monoclinic HfO$_2$, Sr$_{\mathrm{Hf}}$, charge -1, spin 1/2, about C1 symmetry, nucleus: Hf with 7 O at 2.04 to 2.23 Å, 6.77 Å from the atom with the most spin by hybrid DFT (HSE06) (remark: this charge is never the stable one) → spin density integrated over the atom's Voronoi cell 0.000 electrons
4H-CSi, Cd$_{\mathrm{Si}}$, 4H polytype, charge 0, spin 1, on the hexagonal site of Si, about Cs symmetry, nucleus: Si with 4 C at 1.85 to 1.89 Å, 1.85 Å from the atom with the most spin, mean of 2 alike by r2SCAN on HSE06 geometries → spin density integrated over the atom's Voronoi cell 0.007 electrons
Si, Se$_{\mathrm{Si}}$-O$_{\mathrm{i}}$ associate, charge +1, spin 1/2, about Cs symmetry, nucleus: Si with 4 Si at 2.35 to 2.37 Å, 5.82 Å from the atom with the most spin, mean of 2 alike by r2SCAN on HSE06 geometries (remark: probably depends on the cell's size) → spin density integrated over the atom's Voronoi cell 0.007 electrons
ordered Hf$_{0.5}$Zr$_{0.5}$O$_2$ [No. 7], Co$_{\mathrm{Hf}}$, polar orthorhombic phase, Hf and Zr in alternate (001) planes, charge -3, spin 1, about C1 symmetry, nucleus: Hf with 8 O at 2.03 to 2.88 Å, 4.7 Å from the atom with the most spin by PBEsol on HSE06 geometries → spin density integrated over the atom's Voronoi cell 0.000 electrons